Simulation summary

| Formula | Symmetry | System | Functional | Result |
|---|---|---|---|---|
| LiTiRhPb | F-43m | on the lattice of LiZrRhPb | r2SCAN | static relative permittivity 43.1 |
| intermetallic MgAgAl4 | C2/m, monoclinic | - | LDA (VWN) | near-Fermi-level density of states (DOS, window half-width ≈ 0.2 eV) 0.368 states/eV per atom |
| ordered Sr0.5Ca0.5O | P4/mmm, tetragonal | - | HSE06 | calculated band gap 4.89 eV |
| Fe4RuIrAl6 | I4/mmm | - | LDA | near-Fermi-level density of states (DOS, window half-width ≈ 0.4 eV) 0.927 states/eV per atom; degree of spin polarisation around E_F -40.20 %; maximum spin magnetic moment on a single atom 0.712 Bohr magnetons |